Calculated properties

r2SCAN gives Mg4ZnS4Te (space group I-4) a lowest optical phonon at the zone centre (negative if imaginary) of 90.77 cm⁻¹.
r2SCAN gives Au3CuAg2 (space group C2/m) (+1.5% uniaxial strain along [010]) a volume of 16.5 Å³/atom.
mBEEF predicts that LaGaGe (space group P6/mmm) has a density of states within about 0.2 eV of the Fermi level of 0.303 states/eV per atom.
MACE-MPA-0 (machine-learned potential) gives C6MoSi4Zr (space group Pmm2) a lowest optical phonon at the zone centre (negative if imaginary) of 31.91 cm⁻¹.
TPSS predicts that Sn4N (space group Cmmm) has a density of states within about 0.2 eV of the Fermi level of 0.465 states/eV per atom.
PBEsol+D3(BJ) gives Cs3FH2 (space group Immm) ((001)-plane biaxial strain: +1.5%) an energy relative to the unstrained cell of 1.241 meV/atom and a mean in-plane stress, positive in tension of 0.480 GPa.
rev-vdW-DF2 gives AlBN2 (space group Cm) (remark: without LO-TO splitting) a top optical phonon of 1115 cm-1.
r2SCAN predicts that intermetallic CaSc2Ni3 (space group P4/mmm) (remark: without LO-TO splitting) has a top optical phonon of 262 cm-1.